Computed values

TiBr₂I [Cmcm, No. 63], Ni(Ti), 1 in 8 by rVV10 -> substitution energy 2.51 eV